TeS (P1, no. 1) by DFT-HSE06 => calculated maximum gap around the Fermi energy 1.228 eV, calculated energy separation between the highest filled and lowest empty states 1.228 eV
RhPdBaGe2 (I-4m2, no. 119), neutral hydrogen interstitial, 25-atom cell by r²SCAN+SOC => electronic DOS in a window of about ±0.4 eV centered on the Fermi energy 0.542 states/eV per atom
Ga3ZnLa (I4mm, no. 107), neutral lanthanum-on-zinc antisite defect, 25-atom cell, from the pure elements by DFT-HSE06 (remark: doubtful: it includes the strain energy of another functional's geometry) => defect formation energy 2.80 eV
GaFeV, slab cut parallel to the (110) plane, about 10 Å thick, with Zn for the outermost Ga by DFT-PBEsol => vacuum work function 4.82 eV
InGeTe3 (P-31m, no. 162) by r²SCAN+D3(BJ) => C44 7.95 GPa, Hill-averaged Poisson ratio 0.256
Ag3Pt2Sc3 (P31m, no. 157), neutral nitrogen interstitial, 24-atom cell, from the pure elements by MS1 (remark: doubtful: it includes the strain energy of another functional's geometry) => defect formation energy 0.18 eV
(001)-oriented InAg2 surface (Pnma, no. 62), 13.2 Å film by r²SCAN+D4 => electronic DOS in a window of about ±0.2 eV centered on the Fermi energy 0.366 states/eV per atom
Ag6RbCsTe4 (C2/m, no. 12) by DFT (LDA) (remark: doubtful: it includes the strain energy of another functional's geometry) => formation energy per atom -0.20 eV/atom
Ba2LaTaO6 (R-3), Pd substituting for Ta, 1 in 4 by DFT-r2SCAN => ΔE_sub 10.86 eV
Ta9MoNb2C6 (P3m1), far pair by DFT-r2SCAN => a-axis length 6.218 Å, unit cell dimension c 14.77 Å, minimum distance between the two molybdenum atoms 4.927 Å
Zn4Mg6Ba (P-6m2, no. 187), neutral zinc vacancy (9-fold site), 33-atom cell by DFT-HSE06 => electronic DOS in a window of about ±0.4 eV centered on the Fermi energy 0.367 states/eV per atom
tetragonal monostrontium ruthenate (I4/mcm, no. 140), aluminum dopant on a ruthenium site, 12.5% Al by DFT-PBEsol => electronic DOS in a window of about ±0.4 eV centered on the Fermi energy 0.496 states/eV per atom, spin polarisation in the vicinity of the Fermi level -4.17 %, total spin moment per cell 11.9 μB, maximum spin magnetic moment on a single atom 1.264 μB
Ca5Cu2Cd (Fmmm), Al substituting for Cd, 1 in 4 by DFT-HSE06 => ΔE_sub 0.25 eV
TlHBr2 (I4/mcm), (100) surface, 11.0 Å film by DFT-HSE06 => E_vac − E_VBM 6.67 eV
Ho2CF2, slab cut parallel to the (11-20) plane, about 7 Å thick by DFT-PBEsol => net magnetic moment μ 1.60 μB per atom
NbZr3Te8 (R-3m, no. 166) by r²SCAN+D3(BJ) => electronic DOS in a window of about ±0.4 eV centered on the Fermi energy 0.416 states/eV per atom
Ba6O5F (C2/m, no. 12), selenium dopant on an oxygen site (site 2 of 3), 1 in 15 by DFT-HSE06 => ΔE_sub 2.07 eV
ZrTi2SnS8 (P3m1), As substituting for S (site 2 of 8), 1 in 24 by HSE06+D3(BJ) (remark: doubtful: it includes the strain energy of another functional's geometry) => ΔE_sub 3.20 eV
Zr3FeSi3 (C2/m), Ge substituting for Si (next to 3 Fe), 1 in 18 by PET-OMat-S (machine-learned potential) => ΔE_sub 0.63 eV
Mg2NiO4 (Imma), Pt substituting for Ni, 1 in 4 by evGW0@r²SCAN => calculated maximum gap around the Fermi energy 2.425 eV, calculated energy separation between the highest filled and lowest empty states 2.425 eV
(001)-oriented NbSrO3 surface (Pnma, no. 62), 8.5 Å film by r²SCAN+D3(BJ)-ATM => calculated electronic band gap 0.00 eV
Ni5Pt2Fe3 (P4/mmm, no. 123), aluminum dopant on a nickel site (site 2 of 3), 20% Al by DFT-PBEsol => a-axis length 2.634 Å, unit cell dimension c 17.29 Å, avg. dopant–NN distance (12 neighbors) 2.598 Å, relative variation of the volume per atom 2.131 %
AlCu2Ti (P2/m, no. 10), neutral aluminum-on-titanium antisite defect, 36-atom cell, from the pure elements by SOGGA (remark: doubtful: it includes the strain energy of another functional's geometry) => defect formation energy -0.63 eV
GaAlMgGeN4 (Ima2, no. 46) by mBJ => calculated electronic band gap 1.73 eV
HfP2O6Cl2 (P-3m1) by SCAN+rVV10 => volume per atom 15.4 Å3/atom
TaNaOCl4 (C2/m, no. 12), 2D form, 2 layers by HSE06+D3 (remark: doubtful: the cells may differ in a second way, such as a distortion that only some of them made, so their differences needn't come from the stated change) => average layer spacing d_avg 5.904 Å
Au2SnBi (P-6m2), (11-20) surface, 8.9 Å film by MS-PBEl (remark: doubtful: it includes the strain energy of another functional's geometry) => surface formation energy 0.55 J/m²
TaNb2Mo3Co15Pt3 (P1) by DFT-r2SCAN (remark: doubtful) => volume per atom 12.4 Å3/atom
SnCd2Si2O8 (C2/m, no. 12), sulfur dopant on an oxygen site (site 2 of 4), 1 in 16 by SevenNet-0 (machine-learned potential) => ΔE_sub 4.06 eV
(100)-oriented Ru2MoNb3 surface (Cmmm, no. 65), 8.9 Å film by DFT-HSE06 => calculated electronic band gap 0.00 eV
AlPdIrZr (F-43m, no. 216) by OFR2 => electronic DOS in a window of about ±0.2 eV centered on the Fermi energy 0.556 states/eV per atom, Fermi-surface average of v_F 4.634 10⁵ m/s
BeP2 (beryllium diphosphide) (P21/c, no. 14), (001) surface, 3.4 Å film by rSCAN (remark: doubtful: it includes the strain energy of another functional's geometry) => surface formation energy 0.83 J/m²